According to PBEsol, triclinic Ag3Te6BrCl2 (P1) has a density of states N(E) averaged over approximately E_F ± 0.4 eV of 0.250 states/eV per atom.

According to HSE06+D3(BJ), trigonal NbMo3Se7Te (P3m1) has a density of states N(E) averaged over approximately E_F ± 0.4 eV of 0.191 states/eV per atom.

At the r2SCAN level, orthorhombic Fe2Au5Si (Pbam) (remark: not the ground state) shows a density of states N(E) averaged over approximately E_F ± 0.4 eV of 0.485 states/eV per atom, a near-E_F spin polarization of -43.66 %, a G_VRH of 23.75 GPa, a Young's modulus E in the Hill approximation of 67.35 GPa, a largest atomic spin magnetic moment of 3.232 Bohr magnetons and a VRH Poisson's ratio of 0.418.

At the PBEsol level, tetragonal Mn4NO (I41md) (remark: not the ground state) shows a density of states N(E) averaged over approximately E_F ± 0.4 eV of 0.958 states/eV per atom, a near-E_F spin polarization of 4.65 % and a largest atomic spin magnetic moment of 2.273 Bohr magnetons.

At the BEEF-vdW level, monoclinic Ni4Mo3WSe16 (C2) shows a density of states N(E) averaged over approximately E_F ± 0.4 eV of 0.651 states/eV per atom.

At the r2SCAN level, GeSi5C5Sn (Pmm2) shows a density of states N(E) averaged over approximately E_F ± 0.4 eV of 0.115 states/eV per atom.

According to r2SCAN, hexagonal Hf3C2Sb (P63/mmc) (+1.5% equibiaxial strain in (0001)) has a density of states N(E) averaged over approximately E_F ± 0.4 eV of 0.346 states/eV per atom and a ⟨σ_∥⟩ (tension positive) of 4.765 GPa.

According to HSE06, trigonal Zr2Nb3CrN6 (P3m1) has a density of states N(E) averaged over approximately E_F ± 0.4 eV of 0.297 states/eV per atom, a near-E_F spin polarization of -11.21 % and a largest atomic spin magnetic moment of 2.416 Bohr magnetons.